Computed values

Formula; Space group; Case; Method; Result
Tl₂CdGeTe₄; No. 121; uniaxial strain ∥ [001]: +2%, transverse dimensions constant; PBEsol; "mean nearest-neighbour (NN) spacing 2.865 Å; shortest Ge–X distance (X in the first shell) 2.630 Å; maximum distance from Ge to its first-shell neighbors 2.630 Å"
TiMo₂Ni₉; No. 160; uniaxial strain ∥ [0001]: +1%, transverse dimensions constant; PBEsol; "mean nearest-neighbour (NN) spacing 2.488 Å; shortest Ni–X distance (X in the first shell) 2.458 Å; maximum distance from Ni to its first-shell neighbors 2.657 Å"